At the LAK on r2SCAN geometries level, a Ga atom (bonded to 5 O; 3.91 Å from the defect) at an O vacancy holding one H (charge -1; as H on metal; the missing O was bonded to 1 In and 3 Ga; nearest metals Ga at 1.7 Å, Ga at 1.9 Å, Ga at 2.2 Å, In at 2.5 Å and Ga at 3.4 Å) in indium gallium oxide (amorphous, 1 In per 2 Ga) (remark: such values missed their lab check; a learned potential made the glass; it may ionize in a larger cell; metals trap two of the electrons, and in HSE06 such forms are almost never as stable as charge +1) shows a nuclear quadrupole coupling constant C_Q of ⁷¹Ga of 15.4 MHz.
At the LAK on r2SCAN geometries level, a Ga atom (bonded to 4 O; 3.69 Å from the defect) at an O vacancy (charge 0; the missing O was bonded to 3 Ga; nearest metals Ga at 1.4 Å, Ga at 1.7 Å, Ga at 2.8 Å, Ga at 3.1 Å and Ga at 3.3 Å) in amorphous In-Ga oxide (In:Ga = 1:5) (remark: such values missed their lab check; a learned potential made the glass; includes a lasting rearrangement of the glass) shows a nuclear quadrupole coupling constant C_Q of ⁷¹Ga of 13.9 MHz.
According to r2SCAN meta-GGA, a Ga atom (bonded to 4 O; 3.96 Å from the defect) at interstitial H (charge -1; as a hydroxyl; nearest metals Ga at 2.4 Å, In at 2.7 Å, Ga at 3.0 Å, Ga at 3.3 Å and Ga at 3.4 Å) in amorphous 1:4:1 indium-gallium-zinc oxide (remark: such values missed their lab check; a learned potential made the glass; metals trap two of the electrons, and in HSE06 such forms are almost never as stable as charge +1; includes a lasting rearrangement of the glass) has a nuclear quadrupole coupling constant C_Q of ⁷¹Ga of 29.5 MHz and a η (EFG) of 0.07.
According to r2SCAN meta-GGA, a Ga atom (bonded to 5 O; 3.44 Å from the defect) at an O vacancy (charge 0; the missing O was bonded to 3 Ga; nearest metals Ga at 1.5 Å, Ga at 1.5 Å, Ga at 2.0 Å, Ga at 3.2 Å and Zn at 3.3 Å) in gallium zinc oxide (amorphous, 5 Ga per 1 Zn) (remark: such values missed their lab check; a learned potential made the glass) has a nuclear quadrupole coupling constant C_Q of ⁷¹Ga of 26.0 MHz and a η (EFG) of 0.17.
At the r2SCAN with semicore states level, a Ga atom (bonded to 4 O at 1.84 to 1.87 Å) in indium gallium oxide (amorphous, 1 In per 1 Ga) (non-defective cell, melt-quench realization 5) (remark: such values missed their lab check; a learned potential made the glass) shows a nuclear quadrupole coupling constant C_Q of ⁷¹Ga of -20.6 MHz.
At the r2SCAN meta-GGA level, a Ga atom (with a share of the trapped electrons; neighbours O at 1.87, 1.89 and 2.10 Å; nearest metal Ga at 2.55 Å; 1.47 Å from the defect) at an O vacancy (charge 0; the missing O was bonded to 2 Ga and 1 Zn; nearest metals Ga at 1.5 Å, Ga at 1.7 Å, Ga at 3.5 Å, Ga at 3.6 Å and Zn at 3.6 Å) in gallium zinc oxide (amorphous, 1 Ga per 1 Zn) (remark: such values missed their lab check; a learned potential made the glass; includes a lasting rearrangement of the glass; the sign means little, as η is near 1) shows a nuclear quadrupole coupling constant C_Q of ⁷¹Ga of 33.1 MHz and a η (EFG) of 0.88.
According to r2SCAN meta-GGA, a Ga atom (bonded to 4 O; 3.09 Å from the defect) at an O vacancy holding one H (charge -1; as H on metal; the missing O was bonded to 3 Ga; nearest metals Ga at 1.7 Å, Ga at 1.8 Å, Ga at 2.2 Å, Zn at 2.9 Å and Ga at 3.1 Å) in amorphous Ga-Zn oxide (Ga:Zn = 2:1) (remark: such values missed their lab check; a learned potential made the glass; metals trap two of the electrons) has a nuclear quadrupole coupling constant C_Q of ⁷¹Ga of -8.4 MHz and a η (EFG) of 0.17.
According to LAK on r2SCAN geometries, a Ga atom (bonded to 5 O at 1.82 to 2.05 Å) in amorphous 3:2:1 indium-gallium-zinc oxide (non-defective cell, melt-quench realization 7) (remark: such values missed their lab check; a learned potential made the glass) has a nuclear quadrupole coupling constant C_Q of ⁷¹Ga of 10.9 MHz.
According to LAK on r2SCAN geometries, a Ga atom (neighbours O at 1.83, 1.83 and 1.85 Å; H at 1.60 Å; nearest metal Ga at 2.69 Å; 1.6 Å from the defect) at interstitial H (charge -1; as H on metal; nearest metals Ga at 1.6 Å, Ga at 2.0 Å, Ga at 3.1 Å, Ga at 3.6 Å and Ga at 3.6 Å) in Ga2O3 in the amorphous state (remark: such values missed their lab check; a learned potential made the glass; usually not the lowest form at this charge) has a nuclear quadrupole coupling constant C_Q of ⁷¹Ga of 6.8 MHz and a η (EFG) of 0.81.
According to LAK on r2SCAN geometries, a Ga atom (bonded to 5 O at 1.89 to 2.07 Å) in amorphous 2:3:1 indium-gallium-zinc oxide (non-defective cell, melt-quench realization 7) (remark: such values missed their lab check; a learned potential made the glass) has a nuclear quadrupole coupling constant C_Q of ⁷¹Ga of -20.6 MHz.
According to r2SCAN meta-GGA, a Ga atom (bonded to 5 O; 3.53 Å from the defect) at an O vacancy holding two H (charge +2; as one H on metal and a hydroxyl; the missing O was bonded to 1 Ga and 3 Zn; nearest metals Zn at 1.8 Å, Zn at 1.9 Å, Ga at 2.2 Å, Zn at 2.9 Å and Ga at 3.3 Å) in amorphous 1:3:2 indium-gallium-zinc oxide (remark: such values missed their lab check; a learned potential made the glass) has a nuclear quadrupole coupling constant C_Q of ⁷¹Ga of 15.8 MHz and a η (EFG) of 0.21.
At the LAK on r2SCAN geometries level, a Ga atom (bonded to 4 O; 3.45 Å from the defect) at interstitial H (charge -1; as a hydroxyl; nearest metals Ga at 2.6 Å, Ga at 2.7 Å, In at 2.9 Å, Ga at 3.0 Å and Ga at 3.4 Å) in InGaZnO4 in the amorphous state (remark: such values missed their lab check; a learned potential made the glass; metals trap two of the electrons, and in HSE06 such forms are almost never as stable as charge +1; includes a lasting rearrangement of the glass) shows a nuclear quadrupole coupling constant C_Q of ⁷¹Ga of 29.3 MHz.
At the r2SCAN with semicore states level, a Ga atom (bonded to 4 O at 1.82 to 1.87 Å) in gallium zinc oxide (amorphous, 1 Ga per 5 Zn) (non-defective cell, melt-quench realization 7) (remark: such values missed their lab check; a learned potential made the glass; the sign means little, as η is near 1) shows a nuclear quadrupole coupling constant C_Q of ⁷¹Ga of -8.8 MHz.
According to LAK on r2SCAN geometries, a Ga atom (bonded to 4 O at 1.80 to 1.89 Å) in amorphous 4:1:1 indium-gallium-zinc oxide (non-defective cell, melt-quench realization 6) (remark: such values missed their lab check; a learned potential made the glass) has a nuclear quadrupole coupling constant C_Q of ⁷¹Ga of 21.8 MHz.
According to r2SCAN with semicore states, a Ga atom (bonded to 5 O at 1.91 to 2.00 Å) in amorphous 1:2:1 indium-gallium-zinc oxide (non-defective cell, melt-quench realization 8) (remark: such values missed their lab check; a learned potential made the glass) has a nuclear quadrupole coupling constant C_Q of ⁷¹Ga of 24.5 MHz.
At the LAK on r2SCAN geometries level, a Ga atom (bonded to 4 O at 1.82 to 1.92 Å) in indium gallium oxide (amorphous, 2 In per 1 Ga) (non-defective cell, melt-quench realization 3) (remark: such values missed their lab check; a learned potential made the glass) shows a nuclear quadrupole coupling constant C_Q of ⁷¹Ga of 20.8 MHz.